Computed values

Calculations on Th₄N₄BrCl₃ (I4mm) with GGA-PBEsol yield a static dielectric constant of 22.7.

With GGA-PBEsol, we obtain for ordered Si₀.₅Ge₂.₅N₄ (Cc) a static dielectric constant of 9.5.

With r2SCAN+D3(BJ), we obtain for BeZn₃S₄ (P-43m) a static dielectric constant of 8.1.

With GGA-PBEsol, we obtain for BiNbO₄ (C2/c) a static dielectric constant of 50.8. Measurements on BiNbO4 (Pnna) find a static permittivity of 42.7 (ceramic, microwave, with 0.8 wt% V2O5 sintering aid, sintered 960 C).

With PBEsol+D3(BJ), we obtain for CsGaH₄ (F-43m) a static dielectric constant of 5.0.

Calculations on LiMgH₃ (R3c) (+0.75% shear deformation between [11-20] and [1-100]) with r²SCAN yield a static dielectric constant of 10.1.

Calculations on ThOsH₆ (R-3m) (under 4 GPa) with r²SCAN yield a static dielectric constant of 39.1.

With r²SCAN, we obtain for MgGa₂SiP₄ (I-42m) (cell parameters taken from MgGa₂SiAs₄) a static dielectric constant of 12.5.